Computed values

SevenNet-0 (machine-learned potential) gives Cd substituting for Zn in LiNbO3-type ZnTiO3 (R3c) (1 in 8) an energy of substitution of 0.84 eV.

vdW-DF3-opt1 gives the (100) face of MgBa2S2I2 (I4/mmm) (12.4 Å thick) (remark: doubtful: it includes the strain energy of another functional's geometry) a specific surface energy of 0.56 J/m².

LDA predicts that a 2D sheet of HfSe5 (Cmcm) (1-layer) has a calculated band gap of 0.00 eV.

r2SCAN+rVV10 gives the (110) surface of Hf5MoFe4 (P4/mmm) (6.6 Å film) an E_vac − EF of 4.57 eV.

WC predicts that Zn2Ni4La (I4/mmm) has an average DOS within approximately ±0.2 eV of the Fermi level of 0.725 states/eV per atom.

PBEsol gives an O-for-C substitution in RhYBC (P4/nmm) (substitution level 1/8) an energy of substitution of -5.71 eV.

HSE06 predicts that the (100) face of Rb4FrH5 (Immm) (8.5 Å thick) has an ionization energy of 3.68 eV.

rVV10 gives a sheet of VPtSSe3 (Cm) (2 layers) an average DOS within approximately ±0.2 eV of the Fermi level of 0.350 states/eV per atom, a spin polarization ratio near the Fermi energy of 72.42 % and a highest spin magnetic moment among all atomic sites of 1.049 Bohr magnetons.

r2SCAN predicts that the (001) face of Ir2MgO6 (P42/mnm) (4.6 Å thick) has an E_vac − EF of 5.21 eV.

r2SCAN+rVV10 gives the (110) surface of CoNiCu3Al5 (P4mm) (8.2 Å film) (remark: doubtful) an E_vac − EF of 4.79 eV.

HSE06 gives a neutral vacant P site (site 2 of 2) in Al5InP2As4 (P3m1) (48-site supercell) (remark: doubtful) a M_tot per cell of 0.500 Bohr magnetons and a highest spin magnetic moment among all atomic sites of 0.036 Bohr magnetons.

PBEsol predicts that a neutral vacant Pd site in CuPdRbF5 (Imma) (32-site supercell) has an average DOS within approximately ±0.4 eV of the Fermi level of 0.318 states/eV per atom, a spin polarization ratio near the Fermi energy of -39.26 %, a M_tot per cell of 2.027 Bohr magnetons and a highest spin magnetic moment among all atomic sites of 0.707 Bohr magnetons.

r2SCAN gives Ag8Y (I4/mmm) a formation energy per atom of -0.05 eV per atom.

HSE06 gives a Se-for-O substitution (site 1 of 9) in Zn3BPO7 (Cm) (substitution level 1/28) a length of lattice vector a of 9.679 angstrom, a unit-cell parameter b of 12.96 angstrom, a lattice constant c of 4.950 angstrom, an average nearest-neighbor distance at the doped site of 2.190 angstrom and a change in average atomic volume of 1.941 %.

r2SCAN predicts that Pb2SrB3P3O15 (C2) (remark: doubtful) has an electron effective mass of 1.53 m_0.

PBEsol predicts that a neutral Mg-on-Ti antisite in TiMg2O4 (Pbam) (28-atom supercell, referenced to the pure elements) has a formation energy E_f of 6.65 eV.